DFT results

Calculations on HgMgSb4Si2 in I-4 with DFT (PBEsol) (remark: doubtful: the gap is so narrow that the bands may be inverted) yield a hole mass (harmonic mean over directions) of 0.074 m_e.